{"compound": "InGaZnO4 (IGZO)", "space_group": "P2/m, no. 10", "system": "Ga_i, Ga and Zn ordered in rows, charge +3, atom: Zn with 5 O at 1.89 to 2.28 Å, 2 Ga at 2.61 to 2.62 Å and 3 In at 2.70 to 2.75 Å, part of the defect", "method": "r2SCAN", "remark": "metastable, as the same atoms form a lower defect", "QTAIM atomic charge of Zn in the ground state [e]": 1.22, "defect-induced change in the Bader charge on zinc [e]": -0.11}
{"compound": "hydroxylated wurtzite ZnO(0001) (5.6 bridging OH/nm²)", "system": "surface Zn atom (bonded to 4 O; 1.2 Å below the adsorbate-free surface's top heavy atom; one of 2 alike) beside the adsorbed product of the step O-H* + ZnEt2 → O-ZnEt* + C2H6, areal coverage of 0.92 per square nanometer", "method": "r2SCAN on r2SCAN+rVV10 geometries", "remark": "the slab has an unscreened polarization field; the product may have lower forms", "Q_Bader of Zn (ground state) [e]": 1.28, "Bader atomic charge q(Zn) in the core-hole final state, hole charge counted [e]": 1.83, "range of initial-state Zn 2p3/2 core-level shifts among like atoms (max − min) [eV]": 0.30}